## Rh2VSn (I4/mmm)
r2SCAN results
remark: metallic, and in good metals electrons carry most of the heat
ratio of bulk modulus to shear modulus: 2.33
P-wave velocity V_P: 5.43 km s⁻¹
transverse acoustic velocity: 2.84 km s⁻¹
average sound velocity: 3.18 km s⁻¹
characteristic Debye temperature Θ: 381 K
minimum lattice contribution to the thermal conductivity: 1.0 W/m·K

## Nb2S3 (C2/m)
r2SCAN results
remark: metallic, and in good metals electrons carry most of the heat
ratio of bulk modulus to shear modulus: 1.70
P-wave velocity V_P: 5.66 km s⁻¹
transverse acoustic velocity: 3.25 km s⁻¹
average sound velocity: 3.61 km s⁻¹
characteristic Debye temperature Θ: 410 K
minimum lattice contribution to the thermal conductivity: 0.98 W/m·K